[r2SCAN-L] SiH4 (space group C2/c), at 2 GPa: hole conductivity effective mass (directional harmonic mean) = 1.093 m₀
[optB88-vdW] C6H8N2O2 (space group P21/c): hole conductivity effective mass (directional harmonic mean) = 3.037 m₀
[WC] GeSi13 (space group Cm), at 1.5 GPa: hole conductivity effective mass (directional harmonic mean) = 0.214 m₀
[DFT-PBEsol] Na5NpO6 (space group C2/m), +1.5% biaxial strain in the (100) plane: hole conductivity effective mass (directional harmonic mean) = 3.225 m₀, E_strained − E_unstrained = 2.104 meV atom⁻¹, ⟨σ_∥⟩ (tension positive) = 1.706 GPa
[DFT-r2SCAN] ZnTa2O6 (space group C2), +1.2% biaxial strain in the (001) plane: hole conductivity effective mass (directional harmonic mean) = 1.947 m₀, E_strained − E_unstrained = 2.640 meV atom⁻¹, ⟨σ_∥⟩ (tension positive) = 3.120 GPa
[MS2] TlAgMnSnCl6 (space group R3): hole conductivity effective mass (directional harmonic mean) = 0.839 m₀, maximum site-projected spin moment = 4.383 Bohr magnetons
[OFR2] Ag2AlTlS4 (space group I-4) (remark: doubtful): hole conductivity effective mass (directional harmonic mean) = 0.512 m₀
[MN12-L] rocksaline MgWN2, +1% biaxial strain in the (0001) plane: hole conductivity effective mass (directional harmonic mean) = 0.361 m₀